HfPdRuCu in P4/mmm, superlattice with a 1 + 1 repeat by TM -> density of states within about 0.4 eV of the Fermi level 0.582 states/eV per atom
Ag₅Pd₅Sn₂ in Pmmm, superlattice with a 1 + 1 repeat by r²SCAN -> formation energy -0.21 eV per atom